* TiO2 in the amorphous state, one H2 molecule, static, min.-energy site, 1 cell, d(center–nearest atom) = 2.33 Å in pristine glass, min. contact d(H···O) = 2.35 Å: r2SCAN+rVV10 (remark: a learned potential made the glass) harmonic vibrational frequency of the guest's highest mode with the glass atoms frozen 4410 cm^-1, rigid-host harmonic frequency ω of guest mode 2 (in descending order of frequency) 640 cm^-1, rigid-host harmonic frequency ω of guest mode 3 (in descending order of frequency) 430 cm^-1, 4th highest harmonic normal-mode frequency of the gas species with the glass network fixed 380 cm^-1, 5th highest harmonic normal-mode frequency of the gas species with the glass network fixed 270 cm^-1, 6th highest harmonic normal-mode frequency of the gas species with the glass network fixed 160 cm^-1
* interstitial H at the Al3Sc(111)/Ti(0001) coincidence interface, 1 solute per 0.87 nm², 1:4 surface unit cell match, twist angle 0°, Ti strain -1.6% and -1.6%: PBEsol (remark: not checked against measurements; an idealized interface, with no sites tried inside the Ti) minimum segregation energy over all sites, referenced to an interstitial site in bulk Al3Sc (negative = attractive) -1.34 eV
* H2O on O-terminated TiN(111), with 1 ML O in the next-layer N sites and 1/3 of the O atoms capped by H, intact molecule, surface coverage 1.08 nm^-2: r2SCAN+rVV10 (remark: an idealized termination) deformation energy of the surface 0.10 eV, E_def(adsorbate) 0.01 eV, E_int between the deformed adsorbate and surface -0.77 eV, nonlocal dispersion component of E_ads -0.11 eV, change in zero-point energy upon adsorption 0.11 eV, highest adsorbate harmonic frequency 3678 cm^-1
* an adlayer of AlCl on Ni(111), 0.85 nm² cell: optB88-vdW//rev-vdW-DF2 (remark: not checked against measurements) average binding energy per adsorbate at 1.2 per nm², with negative meaning bound -2.91 eV, average binding energy per adsorbate at 3.5 per nm², with negative meaning bound -2.99 eV, average binding energy per adsorbate at 4.7 per nm², with negative meaning bound -3.00 eV, average binding energy per adsorbate at 5.9 per nm², with negative meaning bound -3.02 eV, average binding energy per adsorbate at 7.1 per nm², with negative meaning bound -3.03 eV, average binding energy per adsorbate at 8.3 per nm², with negative meaning bound -2.98 eV
* Al(CH3)F2(ads) → Al(CH3)F(ads) + F(ads) on the Mo(321) surface: rev-vdW-DF2 (remark: this method puts whole depositions too far uphill) reaction energy at infinite separation of the adsorbed species -0.23 eV
* the reaction iPr-amd* → CH3CH(CH3)NC(CH3)NC(CH3)CH3* + H* on Ni-terminated δ-Ni2Si(100) (axes b < a < c), iPr-amd: N,N'-diisopropylacetamidinate: RPBE//rev-vdW-DF2 reaction barrier measured from the adsorbed reactant 0.93 eV
* clean (100) surface of cubic TaN after uptake of 10.4 F atoms/nm², lateral cell area of 0.77 nm²: r2SCAN+rVV10 (remark: from a provisional projection; r2SCAN+rVV10's magnetism here may be an artefact; the slab may be too thin; the starting surface has a lower form) mean ICOHP of the intact Ta–N back bonds before modification, for surface Ta bonded to 1 F of the added atoms -4.08 eV, avg. ICOHP (Ta–N back bonds, intact), after modification, surface Ta bound to 1 added F -3.81 eV
* hydroxylated monoclinic ZrO2 (-111) surface with a bridging OH density of 4.5 nm⁻², reaction MoCl5 → MoCl4* + Cl*, 1.33 nm² supercell, gas pressure 10 Pa: transition-state theory on r2SCAN+rVV10 (remark: this method missed its lab check on sticking probabilities; an unconfirmed saddle; includes a rearrangement of the surface; other bonds change too; the saddle may be that of another motion; with estimated vibrations) activation energy of the reaction from the adsorbed state, from the local Arrhenius slope at 250 °C 0.41 eV, log10 of the prefactor of the reaction from the adsorbed state in s⁻¹ at 250 °C 12.9, log k (base 10, k in s⁻¹) for the surface reaction from the adsorbed state at 250 °C 8.9, log10 of the gross forward rate per site in s⁻¹ at 250 °C, not corrected for the reverse reaction 4.1